## a Si dangling bond (backed by two Si and one O) with P in place of the Si near the interface of HfO2 on Si(001), 0.5 Å into the Si from interface 1, the upper (001) face of Si against HfO2
HISS results
remark: one site in one model; not checked against measurements
passivation reaction energy (negative if exothermic) exchanging atoms with black P and Si (Fermi level at mid-gap of Si): -0.27 eV